Formula & Space group & Case & Theory & Atomic volume [Å³/atom] \\
\hline
MnFeNi6 & P4/mmm & -1% biaxial strain in the (001) plane & DFT (PBE) & 11 \\